Simulation summary

| Formula | Symmetry | Method | Mean bond length between the In site and its 5 nearest neighbours [Å] |
|---|---|---|---|
| SbInO3 | Cm | r²SCAN | 2.177 |
| In<sub>4</sub>S<sub>4</sub>SeTe | C2/m | GGA-PBEsol | 2.745 |